Simulation summary

Hf2CrMn3 intermetallic in R-3m, #166 / r2SCAN / log moment slope with log volume: 2.31 / hydrostatic bulk modulus: 79.8 GPa
TiCu2 intermetallic in Cmcm, #63 / r2SCAN / log moment slope with log volume: 1.10 / hydrostatic bulk modulus: 150 GPa